{"compound": "Fe-langasite NbFe3Sr3Si2O14", "method": "r²SCAN+U", "formation energy [eV per atom]": -2.79}
{"compound": "RhVO4", "space_group": "I41md", "method": "r²SCAN", "formation energy [eV per atom]": -1.83}
{"compound": "MoTaHfBiS6", "space_group": "No. 176", "method": "GGA-PBEsol", "formation energy [eV per atom]": -1.06}
{"compound": "RhNiO3", "space_group": "No. 148", "method": "r²SCAN", "formation energy [eV per atom]": -1.01}
{"compound": "Al2InAs3", "space_group": "No. 115", "method": "r²SCANh", "formation energy [eV per atom]": -0.56}
{"compound": "NiFeSb6", "space_group": "No. 12", "method": "r²SCAN", "formation energy [eV per atom]": -0.08}
{"compound": "InIrSr4", "space_group": "No. 15", "method": "r²SCAN", "formation energy [eV per atom]": -0.32}
{"compound": "BeP2", "space_group": "I-42d", "method": "HSE", "formation energy [eV per atom]": -0.08}
{"compound": "Al4CuSb3Te2", "space_group": "No. 119", "method": "r²SCAN", "formation energy [eV per atom]": -0.33}
{"compound": "Ga2AuLiTe4", "space_group": "No. 115", "method": "r²SCAN+rVV10", "formation energy [eV per atom]": -0.44}
{"compound": "InGaF6", "space_group": "Pbcn", "method": "r²SCAN", "formation energy [eV per atom]": -2.84}
{"compound": "LaWB4", "space_group": "Pbam", "method": "r²SCAN", "formation energy [eV per atom]": -0.48}
{"compound": "Rh2H", "space_group": "No. 166", "method": "r²SCAN", "formation energy [eV per atom]": 0.06}
{"compound": "NbTeS4", "space_group": "No. 14", "method": "r²SCAN", "formation energy [eV per atom]": -0.58}
{"compound": "Ru2ScGe2", "space_group": "No. 139", "method": "r²SCAN", "formation energy [eV per atom]": -0.54}
{"compound": "Ga2SrO4", "space_group": "No. 59", "method": "PBE0", "formation energy [eV per atom]": -2.27}
{"compound": "Be2CuBS4", "space_group": "No. 121", "method": "r²SCAN", "formation energy [eV per atom]": -0.83}
{"compound": "PdRhMg4", "space_group": "No. 123", "method": "r²SCAN", "formation energy [eV per atom]": -0.47}
{"compound": "Ag2Ni3Mn3FePdAs2O24P4", "space_group": "No. 5", "method": "r²SCAN+U", "formation energy [eV per atom]": -1.83}
{"compound": "Sb8O8BrCl3F4", "space_group": "Pm", "method": "r²SCAN+rVV10", "formation energy [eV per atom]": -1.57}
{"compound": "CaZn2Si4As6", "space_group": "P3", "method": "r²SCAN", "formation energy [eV per atom]": -0.14}
{"compound": "TaTiLuO6", "space_group": "No. 30", "method": "HSE", "formation energy [eV per atom]": -3.30}
{"compound": "Tl4In8Sn3Te19", "space_group": "C2", "method": "r²SCAN+rVV10", "formation energy [eV per atom]": -0.35}
{"compound": "Al31BeAs32", "space_group": "No. 215", "method": "r²SCAN", "formation energy [eV per atom]": -0.60}
{"compound": "Cu7B6Se6", "space_group": "No. 2", "method": "r²SCAN", "formation energy [eV per atom]": -0.15}
{"compound": "Mg2B2O", "space_group": "No. 166", "method": "r²SCAN", "formation energy [eV per atom]": -1.25}
{"compound": "Ga2SrAs2O", "space_group": "No. 160", "method": "r²SCANh", "formation energy [eV per atom]": -1.36}
{"compound": "Zr4TiO5", "space_group": "P31m", "method": "r²SCAN+U", "formation energy [eV per atom]": -2.89}
{"compound": "BiKP2S6", "space_group": "No. 146", "method": "r²SCAN", "formation energy [eV per atom]": -0.58}
{"compound": "Sr2SiO4", "space_group": "P21/c", "method": "r²SCAN", "formation energy [eV per atom]": -3.30, "observed": "Sr2SiO4 (phase not stated): formation enthalpy -2305 kJ/mol"}
{"compound": "AlSb", "space_group": "No. 58", "method": "r²SCAN+rVV10", "formation energy [eV per atom]": -0.15, "observed": "AlSb (F-43m): formation enthalpy -50.2 kJ/mol"}
{"compound": "CsInWO4Br2", "space_group": "C2/m", "method": "HSE", "formation energy [eV per atom]": -1.86}